Computed values

Formula & Case & Theory & Remark & Result \\
\hline
HCOOH* → HCOO* + H*, Ir(111), 2.5 Me-amd nm⁻² precoverage & 1.61 nm² cell, Me-amd: N,N'-dimethylacetamidinate & harmonic transition-state theory on rev-vdW-DF2 & this method missed its lab check on clean surfaces' barriers; the barrier may be too high, as the path starts above the reactants' lowest state; any barrier to entering the layer is left out & log10 of the reactive sticking coefficient at 300 °C, neglecting site blocking by the layer 0.0 \\
the reaction SiH3CH3* → SiH2CH3* + H* on Si-terminated tetragonal WSi2(112) precovered with 18.5 W per nm² & 1.24 nm² cell & harmonic transition-state theory on rev-vdW-DF2 & this method missed its lab check on clean surfaces' barriers; the barrier may be far too high, as the path may not begin at the reactant's lowest pose; the layer is metastable; the barrier may be far too high, as the top wasn't joined to the reactant; no saddle, as the path falls straight to the products & log10 of the reaction probability per incident gas molecule at 300 °C 0.0 \\
the reaction SiH2Cl2* → SiH2Cl* + Cl* on Si-terminated NbSi2(10-12) precovered with 7.8 CH3 per nm² & 1.53 nm² cell & harmonic transition-state theory on RPBE//rev-vdW-DF2 & the surface itself rearranges; the layer rearranges into a higher form than its reference, and a lower one may exist; may include a further rebuilding of the surface; any barrier to entering the layer is left out & log10 of the reactive sticking coefficient at 300 °C, neglecting site blocking by the layer -23.7 \\
reaction Mo(N(CH3)2)4* → Mo(N(CH3)2)3* + N(CH3)2* on Si-terminated tetragonal MoSi2(112) precovered with 4.8 I per nm² & lateral cell area: 1.65 nm² & harmonic transition-state theory on rev-vdW-DF2 & this method missed its lab check on clean surfaces' barriers; the surface itself rearranges; the layer rearranges into a higher form than its reference, and a lower one may exist; any barrier to entering the layer is left out; only an estimate, as no saddle converged; may be too fast, as any rise to the separated fragments isn't counted & log10 of the reactive sticking coefficient at 300 °C, neglecting site blocking by the layer -7.1 \\